Lu$_{6}$O$_{3}$N$_{2}$ in C2/m, #12, +0.75% biaxial strain in the (100) plane by r²SCAN => longest distance from Lu to its first shell of neighbours 2.397 Å, strain normal to the (100) plane -0.465 %
Lu$_{2}$Br$_{5}$ in P2$_{1}$/m, #11, +1.5% uniaxial strain along [010] by r2SCAN+D3(BJ) => longest distance from Lu to its first shell of neighbours 3.049 Å, mean transverse strain -0.527 %